First-principles data

Within rev-vdW-DF2, a sheet of CuSnO2 (P4mm) (3 layers) (remark: doubtful) is found to have a work function Φ of 5.29 eV.
Within vdW-DF2, V substituting for Mo in a sheet of WMoS4 (under +2% of biaxial strain in its plane, 16.7% V) is found to have a work function Φ of 5.98 eV.
The (100) facet of ordered Ti₀.₅Zr₀.₅ (Pmmn, No. 59) (9.2 Å film) was studied in GGA-PBEsol, where its work function Φ equals 3.22 eV.
An ultrathin sheet of ordered AlTa₀.₅Nb₀.₅Te₄ was studied in r²SCAN (remark: doubtful), where its work function Φ equals 4.94 eV.
The (100) facet of GaTiSb (Fdd2, No. 43) (6.6 Å film) was studied in rev-vdW-DF2, where its work function Φ equals 4.32 eV.
The (010) facet of RuTiO₄ (Cmmm, No. 65) (13.3 Å film) was studied in r²SCAN (remark: doubtful), where its work function Φ equals 6.06 eV.
Within r²SCAN, the (010) facet of Sr₂LiGe₃ (Pnnm, No. 58) (17.6 Å film) is found to have a work function Φ of 2.43 eV.
Within revPBE, the (100) facet of SnAuAg (I4mm, No. 107) (3.7 Å film) is found to have a work function Φ of 3.91 eV.
Within GGA-PBE, the (100) surface of ScTaRu2Si2 (Pmn21) (6.0 Å film) is found to have a work function Φ of 4.36 eV.
The (112̄0) facet of Ti₂Hf (P6̄m2, No. 187) (9.3 Å film) was studied in PW91, where its work function Φ equals 3.75 eV.
The (112̄0) facet of NiTiSi₄ (R3̄m, No. 166) (7.3 Å film) was studied in GGA-PBE, where its work function Φ equals 4.52 eV.
Within GGA-PBE, a (10-10) film of SrIn2 (about 9 Å thick, with Bi for the outermost In) is found to have a work function Φ of 3.89 eV.
The (100) facet of orthorhombic nickel monogermanide (10.6 Å film) was studied in GGA-PBEsol, where its work function Φ equals 4.72 eV.
Within vdW-DF-cx, the (100) facet of IrNiSi₂ (Pmn2₁, No. 31) (3.4 Å film) is found to have a work function Φ of 4.67 eV.
The (100) facet of manganese monophosphide (MnP) (Pnma, No. 62) (10.3 Å film) was studied in r²SCAN (remark: doubtful), where its work function Φ equals 4.97 eV.
Within PBE+D3(BJ), an ultrathin sheet of Cu₂Sb₂Se₅ (P3̄m1, No. 164) (2 layers) is found to have a work function Φ of 4.87 eV.